Relaxed structures from a DFT study of Mn at the coincidence interface of Ir(111) with TiN(001)

They can include metastable forms and reference structures, such as a clean host or a free molecule. Learned potentials proposed many of the starting structures, and made any amorphous part.

A periodic cell (Ir95MnN44Ti44, net moment 3.1 μB), relaxed in r2SCAN with the first 38 atoms held:
184
Lattice="-2.7187 9.4178 0 -10.8748 0 0 0.2571 1.3973 22.3014" pbc="T T T"
N -5.937 3.401 18.472
N -7.629 5.966 18.516
N -6.96 10.257 18.512
N -11.836 6.86 18.606
N -2.69 9.404 18.612
N -8.371 1.734 18.723
N -9.361 8.602 18.7
Ti -6.284 1.342 18.767
Ti -10.405 1.964 18.813
N -1.811 2.458 18.809
Ti -3.92 2.897 18.772
Ti -7.946 3.894 18.773
N -10.057 4.355 18.791
Ti -1.383 4.905 18.84
N -3.48 5.051 18.765
Ti -5.589 5.459 18.767
Ti -9.641 6.406 18.839
Ti -3.129 7.415 18.84
N -5.197 7.61 18.753
Ti -7.311 8.134 18.844
Ti -11.398 8.884 18.81
Ti -4.929 9.83 18.854
Ir -3.888 4.589 20.838
Ir -7.953 2.192 20.867
Ir -2.466 2.212 20.887
Ir -9.377 4.56 20.905
Ir -5.247 6.966 20.889
Ir -9.305 9.245 20.907
Ir -5.199 2.216 21.119
Ir -6.604 4.586 21.119
Ir -7.972 6.931 21.127
Ir -6.56 9.273 21.144
Ir -10.712 6.916 21.18
Ir -2.5 6.92 21.243
Ir -12.048 9.262 21.243
Ir -3.856 9.263 21.194
Ir -10.679 2.202 21.27
Ir -1.155 4.558 21.277
Ir -9.621 9.408 0.931
Ir -8.266 2.35 0.958
Ir -5.511 2.381 0.98
Ir -2.816 2.356 1.039
Ir -9.621 4.705 1.035
Ir -6.871 4.727 1.002
Ir -4.179 4.727 1.009
Ir -8.253 7.068 1.012
Ir -5.517 7.093 1.039
Ir -6.874 9.46 1.013
Ir -10.946 2.369 1.134
Ir -1.431 4.709 1.143
Ir -10.957 7.088 1.092
Ir -2.791 7.058 1.135
Ir -12.309 9.443 1.109
Ir -4.163 9.425 1.092
Ir -6.89 1.579 3.198
Ir -4.189 1.576 3.241
Ir -8.233 3.931 3.22
Ir -5.538 3.924 3.216
Ir -6.891 6.285 3.212
Ir -8.25 8.649 3.21
Ir -9.572 1.588 3.299
Ir -1.442 1.579 3.259
Ir -10.929 3.942 3.314
Ir -2.826 3.922 3.263
Ir -12.296 6.287 3.3
Ir -9.588 6.296 3.267
Ir -4.189 6.279 3.261
Ir -5.548 8.642 3.255
Ir -2.792 8.642 3.284
Ir -10.94 8.653 3.281
Ir -2.813 0.791 5.44
Ir -2.8 5.499 5.446
Ir -4.171 7.854 5.438
Ir -8.224 0.795 5.529
Ir -5.545 0.794 5.487
Ir -0.074 0.803 5.476
Ir -9.58 3.149 5.524
Ir -6.899 3.143 5.483
Ir -4.184 3.132 5.453
Ir -1.442 3.151 5.461
Ir -10.937 5.515 5.531
Ir -8.251 5.498 5.496
Ir -5.553 5.496 5.453
Ir -12.3 7.868 5.505
Ir -9.592 7.864 5.517
Ir -6.911 7.865 5.46
Ir -2.812 2.356 7.619
Ir -4.166 4.713 7.615
Ir -5.54 7.088 7.611
Ir -2.814 7.067 7.638
Mn -6.907 9.449 7.631
Ir -4.163 9.412 7.613
Ir -10.962 2.376 7.658
Ir -5.539 2.377 7.681
Ir -6.896 4.715 7.69
Ir -1.446 4.726 7.656
Ir -8.248 7.057 7.716
Ir -12.316 9.43 7.712
Ir -8.212 2.362 7.82
Ir -9.578 4.72 7.813
Ir -10.948 7.079 7.808
Ir -9.607 9.418 7.783
Ir -4.15 1.534 9.812
Ir -1.459 1.569 9.827
Ir -2.801 3.928 9.839
Ir -4.187 6.277 9.821
Ir -5.586 8.644 9.791
Ir -9.663 1.538 9.906
Ir -11.031 3.89 9.874
Ir -5.489 3.942 9.85
Ir -6.859 6.292 9.863
Ir -1.539 6.261 9.871
Ir -8.213 8.633 9.902
Ir -2.884 8.629 9.86
Ir -6.819 1.528 10.172
Ir -8.257 3.889 10.238
Ir -9.655 6.264 10.243
Ir -11.061 8.628 10.186
Ti -1.738 2.674 12.136
Ti -3.434 5.13 12.111
Ti -5.122 7.571 12.081
N -6.332 1.29 12.315
Ti -8.467 1.727 12.271
Ti -5.851 3.335 12.276
Ti -10.192 4.255 12.283
Ti -7.621 5.991 12.286
Ti -11.916 6.869 12.295
Ti -9.369 8.56 12.263
N -11.47 8.956 12.333
Ti -2.794 9.545 12.279
Ti -6.804 10.106 12.289
N -8.046 3.851 12.365
N -9.741 6.403 12.371
N -3.812 2.999 12.548
N -7.234 8.07 12.504
N -4.803 9.814 12.53
N -10.558 2.197 12.56
N -1.374 4.709 12.598
N -5.51 5.544 12.555
N -3.082 7.224 12.572
Ti -6.31 1.265 14.438
N -8.408 1.705 14.447
N -5.922 3.404 14.428
N -7.647 5.966 14.442
N -9.385 8.552 14.429
N -6.904 10.251 14.431
Ti -10.528 2.123 14.536
Ti -3.76 2.952 14.47
Ti -8.059 3.857 14.453
N -10.132 4.289 14.522
Ti -1.354 4.739 14.54
Ti -5.519 5.51 14.469
Ti -9.757 6.418 14.463
N -11.858 6.844 14.473
Ti -3.094 7.308 14.494
Ti -7.255 8.101 14.468
Ti -11.492 8.968 14.475
N -2.71 9.412 14.467
Ti -4.803 9.835 14.501
N -1.733 2.552 14.582
N -3.445 5.112 14.587
N -5.168 7.681 14.55
Ti -5.925 3.377 16.537
N -6.308 1.273 16.57
Ti -8.39 1.695 16.576
N -3.819 2.978 16.633
N -8.036 3.835 16.576
N -5.537 5.551 16.631
Ti -7.663 6.029 16.574
N -9.743 6.426 16.605
Ti -11.824 6.878 16.611
N -7.279 8.112 16.629
Ti -9.37 8.589 16.562
N -11.467 8.989 16.609
Ti -2.728 9.408 16.619
Ti -6.914 10.202 16.57
N -10.507 2.147 16.698
Ti -1.723 2.562 16.744
Ti -10.133 4.254 16.683
N -1.345 4.683 16.721
Ti -3.446 5.133 16.689
N -3.092 7.256 16.68
Ti -5.184 7.665 16.66
N -4.819 9.81 16.67

A periodic cell (Ir95MnN44Ti44, net moment 3 μB), relaxed in r2SCAN with the first 38 atoms held:
184
Lattice="-2.7187 9.4178 0 -10.8748 0 0 0.2571 1.3973 22.3014" pbc="T T T"
N -5.937 3.401 18.472
N -7.629 5.966 18.516
N -6.96 10.257 18.512
N -11.836 6.86 18.606
N -2.69 9.404 18.612
N -8.371 1.734 18.723
N -9.361 8.602 18.7
Ti -6.284 1.342 18.767
Ti -10.405 1.964 18.813
N -1.811 2.458 18.809
Ti -3.92 2.897 18.772
Ti -7.946 3.894 18.773
N -10.057 4.355 18.791
Ti -1.383 4.905 18.84
N -3.48 5.051 18.765
Ti -5.589 5.459 18.767
Ti -9.641 6.406 18.839
Ti -3.129 7.415 18.84
N -5.197 7.61 18.753
Ti -7.311 8.134 18.844
Ti -11.398 8.884 18.81
Ti -4.929 9.83 18.854
Ir -3.888 4.589 20.838
Ir -7.953 2.192 20.867
Ir -2.466 2.212 20.887
Ir -9.377 4.56 20.905
Ir -5.247 6.966 20.889
Ir -9.305 9.245 20.907
Ir -5.199 2.216 21.119
Ir -6.604 4.586 21.119
Ir -7.972 6.931 21.127
Ir -6.56 9.273 21.144
Ir -10.712 6.916 21.18
Ir -2.5 6.92 21.243
Ir -12.048 9.262 21.243
Ir -3.856 9.263 21.194
Ir -10.679 2.202 21.27
Ir -1.155 4.558 21.277
Ir -8.27 2.349 0.947
Ir -9.616 9.412 0.944
Ir -5.512 2.385 0.988
Ir -2.813 2.36 1.041
Ir -9.618 4.709 1.039
Ir -6.869 4.724 0.994
Ir -4.178 4.728 1.007
Ir -8.251 7.067 1.012
Ir -5.517 7.094 1.046
Ir -6.87 9.463 1.006
Ir -10.942 2.375 1.128
Ir -1.43 4.709 1.143
Ir -10.954 7.088 1.09
Ir -2.788 7.059 1.134
Ir -12.312 9.443 1.115
Ir -4.162 9.427 1.092
Ir -6.885 1.581 3.207
Ir -4.186 1.577 3.238
Ir -8.23 3.933 3.221
Ir -5.535 3.929 3.213
Ir -6.889 6.291 3.219
Ir -8.252 8.652 3.198
Ir -9.571 1.594 3.297
Ir -1.447 1.575 3.269
Ir -10.928 3.941 3.313
Ir -2.823 3.927 3.264
Ir -12.296 6.29 3.301
Ir -9.584 6.298 3.268
Ir -4.188 6.28 3.261
Ir -5.544 8.64 3.256
Ir -2.784 8.648 3.275
Ir -10.939 8.654 3.28
Ir -2.81 0.782 5.439
Ir -2.802 5.505 5.449
Ir -4.165 7.849 5.443
Ir -8.227 0.794 5.524
Ir -5.55 0.803 5.469
Ir -0.069 0.801 5.475
Ir -6.897 3.147 5.481
Ir -4.183 3.147 5.452
Ir -9.576 3.158 5.525
Ir -1.439 3.155 5.462
Ir -10.936 5.518 5.532
Ir -8.24 5.503 5.501
Ir -5.547 5.506 5.458
Ir -12.303 7.872 5.504
Ir -9.594 7.861 5.513
Ir -6.903 7.856 5.472
Ir -2.799 2.351 7.621
Ir -4.166 4.727 7.616
Mn -5.534 7.09 7.623
Ir -2.803 7.068 7.634
Ir -4.175 9.413 7.616
Ir -6.899 9.455 7.624
Ir -10.953 2.379 7.661
Ir -5.538 2.386 7.68
Ir -6.885 4.711 7.694
Ir -1.447 4.722 7.654
Ir -8.253 7.06 7.714
Ir -12.316 9.439 7.71
Ir -8.215 2.362 7.817
Ir -9.567 4.725 7.821
Ir -10.95 7.09 7.803
Ir -9.595 9.423 7.773
Ir -4.146 1.566 9.828
Ir -1.439 1.573 9.843
Ir -2.79 3.92 9.833
Ir -4.202 6.292 9.812
Ir -5.566 8.613 9.803
Ir -2.891 8.63 9.846
Ir -9.658 1.538 9.906
Ir -11.025 3.897 9.874
Ir -5.485 3.949 9.851
Ir -6.841 6.296 9.859
Ir -1.533 6.257 9.869
Ir -8.217 8.622 9.907
Ir -6.825 1.539 10.181
Ir -8.261 3.886 10.242
Ir -9.653 6.265 10.247
Ir -11.056 8.631 10.179
Ti -1.738 2.677 12.145
Ti -3.438 5.128 12.083
Ti -5.129 7.571 12.142
Ti -6.8 10.095 12.236
N -6.331 1.289 12.315
Ti -8.469 1.731 12.274
Ti -5.848 3.34 12.278
Ti -10.192 4.259 12.285
Ti -7.621 5.985 12.272
Ti -11.925 6.869 12.301
Ti -9.368 8.553 12.265
N -11.471 8.953 12.329
Ti -2.79 9.554 12.253
N -8.046 3.851 12.367
N -9.742 6.404 12.373
N -7.23 8.058 12.515
N -4.803 9.824 12.534
N -10.557 2.203 12.564
N -3.813 3.009 12.552
N -1.376 4.71 12.597
N -5.512 5.535 12.554
N -3.081 7.217 12.566
Ti -6.308 1.264 14.434
N -8.407 1.705 14.447
N -5.923 3.402 14.429
N -7.65 5.963 14.442
N -9.383 8.552 14.431
N -6.905 10.249 14.429
Ti -10.527 2.122 14.537
Ti -3.764 2.944 14.467
Ti -8.059 3.857 14.453
N -10.133 4.289 14.523
Ti -1.359 4.74 14.539
Ti -5.515 5.508 14.472
Ti -9.756 6.414 14.464
N -11.858 6.842 14.472
Ti -3.091 7.306 14.495
N -5.166 7.68 14.539
Ti -7.264 8.109 14.463
Ti -11.494 8.97 14.472
N -2.711 9.413 14.463
Ti -4.8 9.834 14.493
N -1.733 2.552 14.581
N -3.446 5.112 14.592
Ti -5.925 3.376 16.538
N -6.307 1.272 16.567
Ti -8.391 1.694 16.576
N -3.819 2.976 16.633
N -8.036 3.835 16.576
N -5.538 5.55 16.63
Ti -7.66 6.03 16.575
N -9.743 6.426 16.605
Ti -11.826 6.879 16.61
N -7.278 8.112 16.629
Ti -9.372 8.587 16.564
N -11.468 8.988 16.608
Ti -2.726 9.407 16.621
Ti -6.912 10.201 16.577
N -10.507 2.147 16.698
Ti -1.723 2.56 16.743
Ti -10.133 4.255 16.682
N -1.346 4.682 16.72
Ti -3.446 5.131 16.688
N -3.091 7.257 16.678
Ti -5.184 7.667 16.655
N -4.82 9.811 16.668

A periodic cell (Ir95MnN44Ti44, net moment 3 μB), relaxed in r2SCAN with the first 38 atoms held:
184
Lattice="-2.7187 9.4178 0 -10.8748 0 0 0.2571 1.3973 22.3014" pbc="T T T"
N -5.937 3.401 18.472
N -7.629 5.966 18.516
N -6.96 10.257 18.512
N -11.836 6.86 18.606
N -2.69 9.404 18.612
N -8.371 1.734 18.723
N -9.361 8.602 18.7
Ti -6.284 1.342 18.767
Ti -10.405 1.964 18.813
N -1.811 2.458 18.809
Ti -3.92 2.897 18.772
Ti -7.946 3.894 18.773
N -10.057 4.355 18.791
Ti -1.383 4.905 18.84
N -3.48 5.051 18.765
Ti -5.589 5.459 18.767
Ti -9.641 6.406 18.839
Ti -3.129 7.415 18.84
N -5.197 7.61 18.753
Ti -7.311 8.134 18.844
Ti -11.398 8.884 18.81
Ti -4.929 9.83 18.854
Ir -3.888 4.589 20.838
Ir -7.953 2.192 20.867
Ir -2.466 2.212 20.887
Ir -9.377 4.56 20.905
Ir -5.247 6.966 20.889
Ir -9.305 9.245 20.907
Ir -5.199 2.216 21.119
Ir -6.604 4.586 21.119
Ir -7.972 6.931 21.127
Ir -6.56 9.273 21.144
Ir -10.712 6.916 21.18
Ir -2.5 6.92 21.243
Ir -12.048 9.262 21.243
Ir -3.856 9.263 21.194
Ir -10.679 2.202 21.27
Ir -1.155 4.558 21.277
Ir -8.268 2.35 0.95
Ir -9.62 9.409 0.933
Ir -5.51 2.382 0.98
Ir -2.813 2.359 1.038
Ir -9.617 4.708 1.037
Ir -6.868 4.723 0.994
Ir -4.178 4.727 1.015
Ir -8.247 7.067 1.019
Ir -5.514 7.095 1.041
Ir -6.872 9.466 1.013
Ir -10.942 2.374 1.128
Ir -1.428 4.707 1.141
Ir -10.959 7.088 1.098
Ir -2.79 7.06 1.133
Ir -12.308 9.447 1.109
Ir -4.159 9.427 1.093
Ir -6.883 1.582 3.207
Ir -4.185 1.578 3.231
Ir -8.229 3.933 3.221
Ir -5.534 3.931 3.218
Ir -6.892 6.292 3.21
Ir -8.25 8.65 3.206
Ir -9.573 1.592 3.296
Ir -1.446 1.579 3.27
Ir -10.93 3.942 3.315
Ir -2.824 3.926 3.264
Ir -12.289 6.293 3.292
Ir -9.585 6.297 3.267
Ir -4.185 6.276 3.262
Ir -5.542 8.64 3.255
Ir -2.79 8.642 3.284
Ir -10.94 8.657 3.28
Ir -2.812 0.794 5.436
Ir -4.161 7.841 5.438
Ir -8.225 0.802 5.524
Ir -5.55 0.807 5.465
Ir -0.069 0.804 5.476
Ir -9.578 3.16 5.527
Ir -6.891 3.15 5.486
Ir -4.181 3.156 5.458
Ir -1.444 3.161 5.466
Ir -10.942 5.519 5.529
Ir -8.246 5.501 5.497
Ir -5.544 5.496 5.461
Ir -2.801 5.497 5.455
Ir -12.3 7.868 5.504
Ir -9.6 7.858 5.509
Ir -6.911 7.865 5.458
Ir -2.801 2.361 7.622
Mn -4.159 4.727 7.627
Ir -5.539 7.086 7.612
Ir -2.812 7.071 7.635
Ir -4.165 9.407 7.615
Ir -6.901 9.462 7.62
Ir -10.958 2.374 7.661
Ir -5.526 2.384 7.679
Ir -6.896 4.709 7.691
Ir -1.441 4.723 7.656
Ir -8.246 7.062 7.71
Ir -12.312 9.438 7.708
Ir -8.209 2.363 7.826
Ir -9.575 4.733 7.814
Ir -10.95 7.098 7.804
Ir -9.6 9.422 7.771
Ir -4.148 1.57 9.83
Ir -1.437 1.567 9.833
Ir -5.466 3.949 9.844
Ir -2.804 3.931 9.832
Ir -4.193 6.268 9.816
Ir -5.561 8.635 9.811
Ir -9.656 1.541 9.907
Ir -11.021 3.893 9.874
Ir -6.851 6.282 9.859
Ir -1.546 6.257 9.864
Ir -8.226 8.63 9.903
Ir -2.877 8.634 9.856
Ir -6.834 1.537 10.183
Ir -8.259 3.887 10.239
Ir -9.647 6.268 10.239
Ir -11.054 8.632 10.184
Ti -1.74 2.676 12.121
Ti -3.436 5.126 12.118
Ti -5.125 7.568 12.102
Ti -6.801 10.097 12.246
N -6.328 1.286 12.316
Ti -8.469 1.73 12.277
Ti -5.853 3.339 12.264
Ti -10.193 4.256 12.29
Ti -7.62 5.985 12.284
Ti -11.918 6.87 12.29
Ti -9.366 8.554 12.265
N -11.469 8.954 12.33
Ti -2.792 9.549 12.271
N -8.044 3.851 12.366
N -9.744 6.402 12.369
N -7.224 8.056 12.515
N -4.801 9.824 12.537
N -10.559 2.198 12.563
N -3.808 3.002 12.552
N -1.375 4.704 12.593
N -5.514 5.536 12.554
N -3.088 7.228 12.566
Ti -6.306 1.267 14.434
N -8.407 1.704 14.447
N -5.922 3.399 14.426
N -7.648 5.964 14.444
N -9.382 8.55 14.431
N -6.905 10.247 14.43
Ti -10.528 2.124 14.538
Ti -3.764 2.944 14.465
Ti -8.057 3.853 14.453
N -10.134 4.287 14.521
Ti -1.358 4.738 14.538
Ti -5.517 5.508 14.471
Ti -9.758 6.415 14.464
N -11.859 6.843 14.469
Ti -3.091 7.306 14.493
N -5.167 7.679 14.549
Ti -7.261 8.106 14.464
Ti -11.491 8.968 14.473
N -2.71 9.413 14.465
Ti -4.803 9.834 14.496
N -1.733 2.551 14.587
N -3.446 5.112 14.585
Ti -5.924 3.378 16.537
N -6.307 1.272 16.568
Ti -8.39 1.693 16.575
N -3.818 2.976 16.633
N -8.035 3.835 16.577
N -5.538 5.55 16.631
Ti -7.661 6.027 16.575
N -9.742 6.425 16.605
Ti -11.825 6.878 16.61
N -7.278 8.111 16.63
Ti -9.371 8.586 16.564
N -11.467 8.988 16.609
Ti -2.727 9.407 16.62
Ti -6.912 10.201 16.577
N -10.507 2.146 16.698
Ti -1.723 2.56 16.744
Ti -10.133 4.255 16.681
N -1.346 4.683 16.72
Ti -3.445 5.131 16.687
N -3.092 7.256 16.678
Ti -5.184 7.666 16.658
N -4.82 9.81 16.669

A periodic cell (Ir95MnN44Ti44, net moment 3 μB), relaxed in r2SCAN with the first 38 atoms held:
184
Lattice="-2.7187 9.4178 0 -10.8748 0 0 0.2571 1.3973 22.3014" pbc="T T T"
N -5.937 3.401 18.472
N -7.629 5.966 18.516
N -6.96 10.257 18.512
N -11.836 6.86 18.606
N -2.69 9.404 18.612
N -8.371 1.734 18.723
N -9.361 8.602 18.7
Ti -6.284 1.342 18.767
Ti -10.405 1.964 18.813
N -1.811 2.458 18.809
Ti -3.92 2.897 18.772
Ti -7.946 3.894 18.773
N -10.057 4.355 18.791
Ti -1.383 4.905 18.84
N -3.48 5.051 18.765
Ti -5.589 5.459 18.767
Ti -9.641 6.406 18.839
Ti -3.129 7.415 18.84
N -5.197 7.61 18.753
Ti -7.311 8.134 18.844
Ti -11.398 8.884 18.81
Ti -4.929 9.83 18.854
Ir -3.888 4.589 20.838
Ir -7.953 2.192 20.867
Ir -2.466 2.212 20.887
Ir -9.377 4.56 20.905
Ir -5.247 6.966 20.889
Ir -9.305 9.245 20.907
Ir -5.199 2.216 21.119
Ir -6.604 4.586 21.119
Ir -7.972 6.931 21.127
Ir -6.56 9.273 21.144
Ir -10.712 6.916 21.18
Ir -2.5 6.92 21.243
Ir -12.048 9.262 21.243
Ir -3.856 9.263 21.194
Ir -10.679 2.202 21.27
Ir -1.155 4.558 21.277
Ir -8.268 2.352 0.949
Ir -9.619 9.413 0.936
Ir -5.51 2.382 0.98
Ir -2.813 2.361 1.046
Ir -9.622 4.712 1.047
Ir -6.865 4.723 0.999
Ir -4.178 4.731 1.008
Ir -8.252 7.072 1.013
Ir -5.516 7.1 1.049
Ir -6.87 9.464 1.005
Ir -10.94 2.373 1.126
Ir -1.43 4.711 1.141
Ir -10.955 7.093 1.091
Ir -2.787 7.061 1.135
Ir -12.308 9.448 1.11
Ir -4.159 9.43 1.092
Ir -6.883 1.583 3.209
Ir -4.184 1.583 3.238
Ir -8.23 3.934 3.22
Ir -5.538 3.935 3.212
Ir -6.892 6.292 3.216
Ir -5.543 8.641 3.246
Ir -8.249 8.654 3.207
Ir -9.574 1.594 3.299
Ir -1.448 1.58 3.269
Ir -10.924 3.946 3.307
Ir -2.823 3.925 3.265
Ir -12.295 6.29 3.301
Ir -9.587 6.302 3.267
Ir -4.184 6.279 3.262
Ir -2.789 8.648 3.285
Ir -10.942 8.657 3.28
Ir -2.811 0.802 5.444
Ir -2.797 5.492 5.449
Ir -4.164 7.856 5.436
Ir -8.229 0.804 5.53
Ir -5.546 0.811 5.474
Ir -0.076 0.813 5.482
Ir -4.18 3.146 5.457
Ir -9.583 3.162 5.527
Ir -6.898 3.151 5.481
Ir -1.445 3.153 5.472
Ir -10.94 5.516 5.53
Ir -8.251 5.499 5.495
Ir -5.551 5.505 5.453
Ir -12.3 7.873 5.506
Ir -9.598 7.867 5.51
Ir -6.912 7.871 5.455
Mn -2.799 2.363 7.633
Ir -4.168 4.723 7.615
Ir -5.541 7.099 7.608
Ir -2.807 7.061 7.635
Ir -4.164 9.42 7.618
Ir -6.891 9.464 7.622
Ir -10.957 2.377 7.665
Ir -5.543 2.379 7.681
Ir -6.889 4.713 7.691
Ir -1.45 4.727 7.652
Ir -8.252 7.065 7.71
Ir -12.318 9.436 7.715
Ir -8.219 2.372 7.817
Ir -9.574 4.743 7.819
Ir -10.947 7.095 7.8
Ir -9.599 9.422 7.782
Ir -4.126 1.574 9.82
Ir -1.449 1.581 9.835
Ir -5.478 3.937 9.846
Ir -2.799 3.907 9.828
Ir -4.188 6.291 9.82
Ir -5.563 8.639 9.809
Ir -9.653 1.546 9.911
Ir -11.036 3.894 9.871
Ir -6.857 6.29 9.859
Ir -1.535 6.263 9.869
Ir -8.226 8.627 9.912
Ir -2.875 8.63 9.855
Ir -6.825 1.537 10.178
Ir -8.253 3.895 10.233
Ir -9.65 6.271 10.246
Ir -11.05 8.64 10.183
Ti -3.436 5.129 12.083
Ti -5.125 7.57 12.118
Ti -1.736 2.676 12.163
Ti -6.803 10.096 12.243
N -6.323 1.289 12.314
Ti -8.461 1.73 12.279
Ti -5.848 3.339 12.282
Ti -10.188 4.256 12.28
Ti -7.619 5.983 12.281
Ti -11.92 6.868 12.3
Ti -9.367 8.551 12.273
N -11.467 8.952 12.331
Ti -2.79 9.549 12.262
N -8.047 3.85 12.364
N -9.741 6.402 12.373
N -3.811 3.005 12.546
N -7.226 8.053 12.512
N -4.798 9.82 12.535
N -10.553 2.194 12.555
N -1.38 4.711 12.592
N -5.507 5.535 12.554
N -3.08 7.223 12.571
Ti -6.304 1.264 14.436
N -8.406 1.704 14.446
N -5.921 3.402 14.427
N -7.647 5.962 14.444
N -9.381 8.55 14.432
N -6.903 10.247 14.428
Ti -10.525 2.121 14.536
Ti -3.765 2.946 14.468
Ti -8.058 3.855 14.456
N -10.133 4.287 14.519
Ti -1.358 4.739 14.538
Ti -5.513 5.507 14.472
Ti -9.757 6.411 14.466
N -11.857 6.842 14.472
Ti -3.091 7.309 14.495
N -5.165 7.679 14.545
Ti -7.26 8.108 14.464
Ti -11.49 8.969 14.473
N -2.708 9.412 14.465
Ti -4.806 9.834 14.493
N -1.732 2.551 14.575
N -3.446 5.112 14.591
Ti -5.923 3.376 16.536
N -6.306 1.272 16.569
Ti -8.39 1.694 16.574
N -3.818 2.976 16.632
N -8.035 3.835 16.577
N -5.537 5.55 16.631
Ti -7.66 6.027 16.575
N -9.742 6.425 16.605
Ti -11.826 6.878 16.61
N -7.278 8.111 16.63
Ti -9.37 8.587 16.563
N -11.467 8.988 16.609
Ti -2.726 9.408 16.62
Ti -6.913 10.203 16.576
N -10.506 2.146 16.697
Ti -1.723 2.56 16.74
Ti -10.133 4.254 16.68
N -1.345 4.682 16.719
Ti -3.445 5.131 16.688
N -3.091 7.256 16.679
Ti -5.183 7.667 16.658
N -4.819 9.811 16.669
